DFT results

r²SCAN gives an extra K atom in amorphous Si3N4 (charge +1, mean over cells) (remark: a learned potential made the glass; a saddle is unconfirmed) a K Bader charge, transition-state configuration of migration of 0.71 e, a total spin magnetic moment at the top of the migration barrier of 0 μ_B, a nearest-neighbor distance of K at the transition state of migration of 2.28 Å and a deformation energy of the glass at the diffusion transition state of 3.02 eV.
r2SCAN+rVV10 gives K adatom on a free-standing 1H-MoTe2 monolayer containing a single top-layer Te vacancy (adatom site after deposition from below) a Bader charge of K of 0.87 e, a local magnetic moment on the K atom from Hirshfeld partitioning of 0.00 μ_B, a M_tot of 1 μ_B and a minimum K–Te distance of 3.41 Å.
r²SCAN gives an extra K atom in amorphous sp²-bonded BN (in charge state +1, mean value across supercells) (remark: the glass is a bond-switching model; the guest binds to a flaw of the glass in some cells) a Bader net charge q_B of K at the initial site of the migration path of 0.87 e, a M_tot at the migration IS of 0 μ_B, a nearest-neighbor distance of K in the initial state of migration of 2.73 Å and a host strain energy at the start of the migration path of -2.84 eV.
r²SCAN gives an extra K atom in amorphous MgSiO3 (charge +1, mean over cells' lowest sites) (remark: a learned potential made the glass) a Bader charge of K of 0.86 e and a M_tot of 0 μ_B.
r2SCAN+rVV10 predicts that one K atom on free-standing monolayer h-BN with a 21.8° tilt boundary of pentagons and heptagons, with N-N bonds (where it lands from below) has a Bader charge of K of 0.17 e, a local magnetic moment on the K atom from Hirshfeld partitioning of 0.76 μ_B, a M_tot of 1 μ_B and a minimum K–N distance of 3.08 Å.
r2SCAN+rVV10 gives one K atom on free-standing monolayer 1H-MoS2 with O in place of one S of the upper face (where it lands from above) a Bader charge of K of 0.91 e and a minimum K–O distance of 2.48 Å.
r²SCAN predicts that potassium interstitial in amorphous LaAlO3 (in charge state +1, mean value across supercells) (remark: a learned potential made the glass) has a Bader net charge q_B of K at the initial site of the migration path of 0.82 e, a M_tot at the migration IS of 0 μ_B, a nearest-neighbor distance of K in the initial state of migration of 2.59 Å and a host strain energy at the start of the migration path of 1.19 eV.
r2SCAN+rVV10 predicts that 1T-PtS2 monolayer, free-standing, with one top-side S point vacancy and one K atom (adatom site after deposition from below) has a Bader charge of K of 0.89 e, a local magnetic moment on the K atom from Hirshfeld partitioning of 0.00 μ_B, a M_tot of 1 μ_B, a minimum K–S distance of 3.10 Å and a minimum K–Pt distance of 3.53 Å.